Simulation summary

Calculations on the recoil ejection of Br from the surface of initially bare amorphous HfO2, then with 0.8 HBr per nm² added (5.534 eV primary knock-on atom Br in the topmost position, 1 Br–Hf bond to the slab, directed along the normal toward vacuum, 1.19 nm² cell, 0 K, one simulation) with r²SCAN molecular dynamics (remark: the fragment may still share charge with the slab where its flight was stopped; a learned potential made the glass) yield a force on bromine directed back towards the surface at 14.8 fs of 1.87 eV/Å, a force on bromine directed back towards the surface at 29.8 fs of 1.74 eV/Å, a force on bromine directed back towards the surface at 47.8 fs of 1.38 eV/Å, a force on bromine directed back towards the surface at 65.8 fs of 1.05 eV/Å, a force on bromine directed back towards the surface at 86.8 fs of 0.76 eV/Å and a force on bromine directed back towards the surface at 110.8 fs of 0.49 eV/Å.